First-principles data

Bi2AsTe [R-3m] was studied in PBEsol with spin–orbit coupling, where its highest phonon energy equals 17 meV.

Electrons in β-Ga2O3 [C2/m] was studied in PBEsol on HSE06 bands (remark: The power factor isn't converged with the carriers' mesh of wavevectors), where its highest phonon energy equals 98 meV.

Within PBEsol with spin–orbit coupling, SnZnCa [#186] is found to have a highest phonon energy of 28 meV.

Ag2PdMg3 [#123] was studied in r2SCAN meta-GGA, where its highest phonon energy equals 35 meV.

Within r2SCAN meta-GGA, Au3RhHf2 [#99] is found to have a highest phonon energy of 23 meV.

Co2LaB2 [#139] was studied in r2SCAN meta-GGA, where its highest phonon energy equals 80 meV.

CaAuBi [F-43m] was studied in r2SCAN meta-GGA, where its highest phonon energy equals 24 meV.

Ti2BN [#63] was studied in r2SCAN meta-GGA, where its highest phonon energy equals 100 meV.